Simulation summary

In₄AlAsBi₄ (space group R3m) by LDA (remark: doubtful: it includes the strain energy of another functional's geometry) => ΔEf 0.01 eV per atom
Ga₅InTe₃Se₃ (space group Cm) by r2SCAN+D3(BJ) => ΔEf -0.52 eV per atom
In₂ScN₃ (space group Immm) by PET-OMat-S (machine-learned potential) => ΔEf -0.44 eV per atom
SnCr₃Ge₂ (space group P6/mmm) by vdW-DF-C09 (remark: doubtful: it includes the strain energy of another functional's geometry) => ΔEf 0.13 eV per atom
ZrMgLi₂Se₄ (space group P2/m) by WC (remark: doubtful: it includes the strain energy of another functional's geometry) => ΔEf -1.32 eV per atom
Ru₂Nb₃HfN₆ (space group P3m1) by r2SCAN+SOC => ΔEf -0.57 eV per atom
In2Ga3P4As (space group R3m) by PET-OMat-S (machine-learned potential) => ΔEf -0.29 eV per atom
YLa₃Te₄F₄ (space group P2/m) by PBEsol => ΔEf -2.54 eV per atom
ScCsS₂ (space group P6₃/mmc) by r²SCAN => ΔEf -2.00 eV per atom
SnGaAg₂Ba (space group Imm2) by r2SCAN+SOC => ΔEf -0.38 eV per atom
NbCuGe (space group I4/mmm) by PBEsol+SOC (remark: doubtful: it includes the strain energy of another functional's geometry) => ΔEf -0.35 eV per atom
CoIrRuW (space group Pmmm) by AM05 => ΔEf -0.16 eV per atom
InZrSc₂ (space group P4/mmm) by mBEEF => ΔEf -0.31 eV per atom
Pd₃TaTi₄ (space group P4/mmm) by WC (remark: doubtful: it includes the strain energy of another functional's geometry) => ΔEf -0.41 eV per atom
CH₂P₄ (space group P1) by rVV10 => ΔEf 0.21 eV per atom
VTaSi₂As₂ (space group P4mm) by PET-OMAD-S (machine-learned potential) => ΔEf -0.55 eV per atom
Co₄CuFeSc₂C₂ (space group I4/mmm) by rev-vdW-DF2 => ΔEf -0.24 eV per atom
La2PtSe (space group R-3m) by HSE06 => ΔEf -1.69 eV per atom
Bi₂Se₃ (space group P3̄m1) by r2SCAN+D3(BJ) => ΔEf -0.43 eV per atom; vs measured: Bi2Se3 (R-3m): formation enthalpy -140.2 kJ/mol
ZnAgNiY (space group R3m) by LDA (remark: doubtful: it includes the strain energy of another functional's geometry) => ΔEf -0.28 eV per atom
TiRhAl2 (space group P-6m2) by HSE06 (remark: doubtful: it includes the strain energy of another functional's geometry) => ΔEf -0.63 eV per atom
As2OS2 (space group Cmc21) by rVV10 => ΔEf -0.50 eV per atom
AsTaO4 (space group Cm) by r2SCAN+D3(BJ)-ATM => ΔEf -2.21 eV per atom
Pb6ZnTe7 (space group I4/mmm) by vdW-DF (remark: doubtful: it includes the strain energy of another functional's geometry) => ΔEf -0.39 eV per atom
Zn₄YCa (space group F4̄3m) by LDA => ΔEf -0.32 eV per atom
YHOSe (space group P21/m) by LDA => ΔEf -2.20 eV per atom
AlRhMo (space group I4mm) by r²SCAN => ΔEf -0.52 eV per atom
AlRb₂H₅ (space group P4/mmm) by PET-OMAD-S (machine-learned potential) => ΔEf -0.25 eV per atom
Sr₂AsI (space group R3̄m) by HSE06 (remark: doubtful: it includes the strain energy of another functional's geometry) => ΔEf -1.64 eV per atom
SrAg₄As₂ (space group R3̄m) by HSE06 => ΔEf -0.39 eV per atom
CrNi3Zn2 (space group P4/mmm) by rev-vdW-DF2 => ΔEf -0.14 eV per atom
BaSrBi2O2Se3 (space group Cm) by HSE06 => ΔEf -1.58 eV per atom